[vdW-DF-C09] Rb2LiBi (Cmcm), (001) biaxial strain, ε = +2%: minimum optical phonon frequency ω_min at the Γ point (imaginary modes negative) = 41.39 cm⁻¹
[DFT-r2SCAN] VZrCrRu (P4mm), keeping the TaZrCrRu lattice (remark: doubtful): minimum optical phonon frequency ω_min at the Γ point (imaginary modes negative) = 111.6 cm⁻¹
[DFT-HSE06] AlLaCu (P4/nmm): minimum optical phonon frequency ω_min at the Γ point (imaginary modes negative) = 93.14 cm⁻¹
[MACE-MPA-0 (machine-learned potential)] BaCuSn3 (I4mm), +1% biaxial strain in the (100) plane: minimum optical phonon frequency ω_min at the Γ point (imaginary modes negative) = 56.39 cm⁻¹
[DFT-PBEsol] NiAgPb4 (P4/mmm): minimum optical phonon frequency ω_min at the Γ point (imaginary modes negative) = 26.89 cm⁻¹
[DFT-PBEsol] BaSrAlGe (Amm2): minimum optical phonon frequency ω_min at the Γ point (imaginary modes negative) = 78.59 cm⁻¹
[rev-vdW-DF2] PtN2O2 (R-3m), (0001) biaxial strain, ε = +4.5%: minimum optical phonon frequency ω_min at the Γ point (imaginary modes negative) = 58.78 cm⁻¹
[DFT-r2SCAN] YGa6AlN8 (P-42m): minimum optical phonon frequency ω_min at the Γ point (imaginary modes negative) = 119.8 cm⁻¹, mean phonon thermal conductivity κph at a temperature of 300 K = 38.44 W/m·K, basal-plane (⊥ c) lattice thermal conductivity at T = 300 K = 42.64 W/m·K, c-axis lattice thermal conductivity at 300 K = 30.04 W/m·K, lattice thermal conductivity (κxx + κyy + κzz)/3 at 300 K with one isotope per element = 40.14 W/m·K
[PET-OMat-S (machine-learned potential)] Mn6InGaC2 (Fm-3m), +2% axial strain in the [001] direction: minimum optical phonon frequency ω_min at the Γ point (imaginary modes negative) = 113.6 cm⁻¹
[DFT-PBEsol] K2LiAlH6 (Fm-3m), at 4.5 GPa: minimum optical phonon frequency ω_min at the Γ point (imaginary modes negative) = 176.7 cm⁻¹, average high-frequency dielectric constant = 3.813, long-wavelength index of refraction (isotropic average) = 1.953, ne − no = 0.000
[DFT-HSE06] CaLa2Zn3 (P4/mmm): minimum optical phonon frequency ω_min at the Γ point (imaginary modes negative) = 64.36 cm⁻¹
[DFT-HSE06] Ba4N2HCl (R-3m), on the lattice of Sr4N2HCl: minimum optical phonon frequency ω_min at the Γ point (imaginary modes negative) = 39.89 cm⁻¹
[DFT-PBEsol] FeRh2In (P4/mmm), -4.5% uniaxial strain along [100]: minimum optical phonon frequency ω_min at the Γ point (imaginary modes negative) = 133.5 cm⁻¹
[r²SCAN+D3(BJ)] Sr2CdO2Br2 (C2/m): minimum optical phonon frequency ω_min at the Γ point (imaginary modes negative) = 65.87 cm⁻¹, average high-frequency dielectric constant = 3.600, long-wavelength index of refraction (isotropic average) = 1.897
[PET-OMAD-S (machine-learned potential)] Cu2GaAlSe4 (I-4), shear strain of +3.6% between the [110] and [001] directions: minimum optical phonon frequency ω_min at the Γ point (imaginary modes negative) = 58.98 cm⁻¹
[optB88-vdW] PNO2Cl6 (C2/m): minimum optical phonon frequency ω_min at the Γ point (imaginary modes negative) = -484.4 cm⁻¹
[DFT-r2SCAN] ordered Mg0.75Cd0.25O (Pmm2): minimum optical phonon frequency ω_min at the Γ point (imaginary modes negative) = 70.42 cm⁻¹, mean phonon thermal conductivity κph at a temperature of 300 K = 9.501 W/m·K, lattice thermal conductivity (κxx + κyy + κzz)/3 at 300 K with one isotope per element = 9.661 W/m·K
[MACE-MPA-0 (machine-learned potential)] BaVF6 (R-3m): minimum optical phonon frequency ω_min at the Γ point (imaginary modes negative) = 32.89 cm⁻¹
[DFT-r2SCAN] Pd2Al (C2/m): minimum optical phonon frequency ω_min at the Γ point (imaginary modes negative) = 86.28 cm⁻¹
[DFT-r2SCAN] LuCuSi (P6_3mc), (0001) in-plane biaxial strain of +3%, no out-of-plane cell relaxation: minimum optical phonon frequency ω_min at the Γ point (imaginary modes negative) = 92.26 cm⁻¹
[DFT-r2SCAN] Li2HgBr4 (I-42m), at a pressure of 1.5 GPa: minimum optical phonon frequency ω_min at the Γ point (imaginary modes negative) = 42.64 cm⁻¹, average high-frequency dielectric constant = 3.553, long-wavelength index of refraction (isotropic average) = 1.885, ne − no = -0.023
[optB88-vdW] MoPt2 (Immm), -3% axial strain in the [010] direction: minimum optical phonon frequency ω_min at the Γ point (imaginary modes negative) = 113.8 cm⁻¹
[EAM (force field)] AgPtCu4 (F-43m): minimum optical phonon frequency ω_min at the Γ point (imaginary modes negative) = 38.12 cm⁻¹
[PET-OMAD-S (machine-learned potential)] Pt2InZn (Pmmm): minimum optical phonon frequency ω_min at the Γ point (imaginary modes negative) = 64.60 cm⁻¹
[PBEsol+D3(BJ)] orthorhombic silicon disulfide (Ibam), -1.5% axial strain in the [100] direction (remark: doubtful: it relaxed to a cell whose proportions differ from the given one's by over 8%): minimum optical phonon frequency ω_min at the Γ point (imaginary modes negative) = 95.05 cm⁻¹
[HISS] YAlO2S (P4mm): minimum optical phonon frequency ω_min at the Γ point (imaginary modes negative) = 212.9 cm⁻¹
[PET-OMAD-S+D3(BJ) (machine-learned potential)] SnCl3 (C2/m), at a pressure of 2 GPa (remark: doubtful: the cells may differ in a second way, such as a distortion that only some of them made, so their differences needn't come from the stated change): minimum optical phonon frequency ω_min at the Γ point (imaginary modes negative) = 12.03 cm⁻¹
[N12] NaPS2 (C2/c): minimum optical phonon frequency ω_min at the Γ point (imaginary modes negative) = -81.52 cm⁻¹, average high-frequency dielectric constant = 6.197, long-wavelength index of refraction (isotropic average) = 2.490
[HSE06+D3(BJ)] Ti3Te2 (I4/mmm), keeping the Hf3Te2 lattice: minimum optical phonon frequency ω_min at the Γ point (imaginary modes negative) = 56.36 cm⁻¹
[DFT-PBEsol] YInSe3 (P2_1/m): minimum optical phonon frequency ω_min at the Γ point (imaginary modes negative) = 20.65 cm⁻¹
[DFT-PBEsol] Ga3BN3P (P3m1): minimum optical phonon frequency ω_min at the Γ point (imaginary modes negative) = 99.92 cm⁻¹
[PET-MAD-S 1.6 (machine-learned potential)] NaLiCd2I6 (Cm): minimum optical phonon frequency ω_min at the Γ point (imaginary modes negative) = 19.95 cm⁻¹